U2Cu4As5 (I4/mmm) was studied in DFT-PBEsol, where its density of states within about 0.4 eV of the Fermi level equals 1.080 states/eV per atom, its spin polarisation near the Fermi level equals 63.65 % and its largest spin moment on one atom equals 1.602 μB.
tetragonal Mg2TiAl (P4/mmm) was studied in SG4 (remark: without LO-TO splitting), where its highest zone-center phonon equals 327 cm-1.